{"formula": "monoclinic La2MgIr2", "sg": "C2/c, monoclinic", "xc": "r2SCAN", "bulk modulus [GPa]": 83}
{"formula": "AgMnCrS4", "sg": "Imma", "xc": "r2SCAN", "maximum ρλ over the transport axes [×10⁻¹⁶ Ω m²]": 150, "transport spin polarization [%]": 100}
{"formula": "tetragonal ScHfRhZn", "sg": "P4mm, tetragonal", "xc": "r2SCAN", "free-carrier plasma energy without interband screening [eV]": 4.33, "smallest principal value of unscreened ħω_p [eV]": 3.74, "energy of the lowest-lying plasmon [eV]": 13.25, "−ε1/ε2 at 633 nm": 0.01, "αs (opaque sample) [%]": 46, "T_lum (film thickness 10 nm) [%]": 27}
{"formula": "tetragonal SrNbIr2Al", "sg": "I-4m2, tetragonal", "xc": "r2SCAN", "wavelength of the reflectance dip [nm]": 720, "reflectance R(λ_dip) [%]": 42}
{"formula": "monoclinic Sr3Ga10TiO20", "sg": "C2/m, monoclinic", "xc": "r2SCAN", "ΔHf [eV atom⁻¹]": -2.43}
{"formula": "orthorhombic La2Cu4Al5", "sg": "Fmmm, orthorhombic", "xc": "r2SCAN", "La 5d PDOS per atom integrated over occupied states": 2.3, "mean energy of the filled lanthanum 5d states measured from the Fermi level [eV]": -2.38, "La 4f PDOS per atom integrated over occupied states": 0.2, "mean energy of the filled lanthanum 4f states measured from the Fermi level [eV]": -1.82, "Cu 3d PDOS per atom integrated over occupied states": 9.7, "mean energy of the filled copper 3d states measured from the Fermi level [eV]": -3.69}
{"formula": "Ta2VMn", "sg": "P4/mmm", "xc": "r2SCAN", "V spin moment magnitude (with SOC) [μB]": 0.93}
{"formula": "monoclinic KCuPaS4", "sg": "P21/m, monoclinic", "xc": "r2SCAN", "electric field gradient Vzz at K [×10²¹ V/m²]": 1.10, "K-site field-gradient asymmetry parameter": 0.56, "modulus of the potassium nuclear quadrupole coupling e²Qq/h [MHz]": 1.60, "highest nuclear quadrupole resonance frequency of potassium [MHz]": 0.842, "electric field gradient Vzz at Cu [×10²¹ V/m²]": -4.50, "Cu-site field-gradient asymmetry parameter": 0.87}
{"formula": "tetragonal PdCuAl2", "sg": "P4/mmm, tetragonal", "xc": "r2SCAN", "plasma energy [eV]": 7.42, "RMS Fermi velocity [×10⁵ m/s]": 12.0, "figure of merit ρ0λ [×10⁻¹⁶ Ω m²]": 10.9, "minimum unscreened plasma frequency [eV]": 7.39, "maximum plasma energy ħω_p [eV]": 7.43, "ρ0λ along the best axis [×10⁻¹⁶ Ω m²]": 10.8}
{"formula": "monoclinic CsRb2BP2", "sg": "C2/c, monoclinic", "xc": "r²SCAN+rVV10", "average Bader volume of Cs [Å³]": 39.1, "average Bader volume of Rb [Å³]": 30.0, "average Bader volume of B [Å³]": 18.6, "average Bader volume of P [Å³]": 40.1}
{"formula": "triclinic C2H16N4O18P2U2", "sg": "P-1, triclinic", "xc": "r²SCAN+rVV10", "minimum U–O interatomic distance [Å]": 1.78}
{"formula": "cubic P2SeO7", "sg": "Pa-3, cubic", "xc": "HSE06", "theoretical min. direct gap [eV]": 4.92, "theoretical energy gap including spin-orbit interaction [eV]": 4.75, "theoretical minimum vertical band gap in the presence of SOC [eV]": 4.75}
{"formula": "trigonal ZnInMoF6", "sg": "P312, trigonal", "xc": "r²SCAN+U", "magnetization [T]": 0.23}
{"formula": "La3Pd3Au2", "sg": "P-62m", "xc": "r2SCAN", "DOS(EF) (with SOC) [per eV per atom]": 0.36}
{"formula": "tetragonal NiPd3Cu4", "sg": "P4/mmm, tetragonal", "xc": "r2SCAN", "G-modulus [GPa]": 53.8, "Young modulus [GPa]": 147, "Poisson ratio (ν)": 0.36, "calculated density [g/cc]": 10.3, "B [GPa]": 176, "universal anisotropy index A^U": 5.3}
{"formula": "monoclinic Li2SeO4·H2O", "sg": "P21, monoclinic", "xc": "r2SCAN", "electron effective mass me* along the b direction [m_e]": 0.67, "electron m* at 19° relative to the a axis [m_e]": 0.70, "electron mass 19° off the ab-plane normal [m_e]": 0.80}